Calculated properties

BSi2As in I-42d, +0.75% biaxial strain in the (001) plane; HSE06; calculated direct band gap 0.617 eV; strain-induced change in total energy 1.338 meV/atom; average in-plane stress (σxx + σyy)/2 (tensile > 0) 1.751 GPa
BeZnTe2 in I-42d; PBE0; calculated direct band gap 3.465 eV
TiRhAs in F-43m, +1% uniaxial strain along [111]; GW (G0W0@HSE06); calculated direct band gap 2.158 eV
monoclinic Al₂Si₂O₇ in C2/m; r2SCAN+D3(BJ); calculated direct band gap 6.296 eV
B2 AuCs; AK13; calculated direct band gap 2.743 eV
rhombohedral AlGaSb₂ in R3m, at 2 GPa; r2SCAN; calculated direct band gap 0.794 eV
rhombohedral Lu₂MgGeO₆ in R3; B3PW91; calculated direct band gap 6.364 eV
In8P3As4Sb in Pm; r2SCAN+D3(BJ)-ATM (remark: doubtful: the gap is so narrow that the bands may be crossed or inverted); calculated direct band gap 0.024 eV